Simulation summary

Boltzmann equation in r2SCAN+rVV10 predicts that Hg3CdTe4 (P-43m) has a ratio of coherence conductivity κ_c to total lattice thermal conductivity κ_L at room temperature (BTE with the r2SCAN functional) of 15.00 % and a mean ratio of phonon line width to phonon frequency at room temperature (DFT-BTE, r2SCAN) of 6.40 %.